Calculated properties

Y2Ni2Sn [#71]; r2SCAN+rVV10; density of states within about 0.2 eV of the Fermi level: 0.665 states/eV per atom
VTaC2 [C2/m], (100) surface, 12.9 Å film; DFT-r2SCAN; density of states within about 0.2 eV of the Fermi level: 0.415 states/eV per atom
Ti2NiAl [#139]; DFT (LDA); density of states within about 0.2 eV of the Fermi level: 1.166 states/eV per atom
PdNiSb [#216], (110) surface, 10.4 Å thick; DFT-r2SCAN; density of states within about 0.2 eV of the Fermi level: 0.699 states/eV per atom
Pd2Zn5, (100)-oriented film, approximately 13 Å thick, with Li on the outermost Zn sites; DFT-HSE06; density of states within about 0.2 eV of the Fermi level: 0.243 states/eV per atom
Y4PdNi [C2/c], (001) surface, 5.1 Å film; DFT-HSE06; density of states within about 0.2 eV of the Fermi level: 0.762 states/eV per atom
Pd7Ag2, (10-11)-oriented film, thickness ≈ 11 Å, indexed as {311} in the underlying cubic cell; DFT-r2SCAN; density of states within about 0.2 eV of the Fermi level: 1.363 states/eV per atom
TiGa [#141], (001) surface, 4.8 Å thick; DFT (LDA); density of states within about 0.2 eV of the Fermi level: 1.421 states/eV per atom
Ag2CrBr6 [R-3]; DFT-r2SCAN; density of states within about 0.2 eV of the Fermi level: 0.742 states/eV per atom; spin polarisation near the Fermi level: 65.37 %; largest spin moment on one atom: 3.043 μB
NbMo, (110)-oriented film, roughly 9 angstroms thick; DFT-HSE06; density of states within about 0.2 eV of the Fermi level: 0.695 states/eV per atom
La3Rh2CuIn3 [#189], (10-10) surface, 19.5 Å thick; DFT-PBEsol; density of states within about 0.2 eV of the Fermi level: 0.647 states/eV per atom
KCuFCl2 [I4/mcm], (100) surface, 3.5 Å film; DFT (LDA) (remark: doubtful); density of states within about 0.2 eV of the Fermi level: 0.250 states/eV per atom